r2SCAN+rVV10 run on ZrSe5 (Cmcm) finished: stiffness coefficient c11 = 121 GPa, stiffness coefficient c12 = 6.7 GPa, stiffness coefficient c13 = 27.7 GPa, stiffness coefficient c22 = 34.3 GPa, stiffness coefficient c23 = 6.6 GPa, stiffness coefficient c33 = 78.7 GPa